low-cristobalite SiO2(101) with 4.9 single silanol groups per square nanometre, reaction O-H* + Co(acac)3 → O-Co(acac)2* + Hacac (first ligand exchange), 1.63 nm² surface cell by r2SCAN+rVV10 -> length of the new Co-O bond in the product 1.84 Å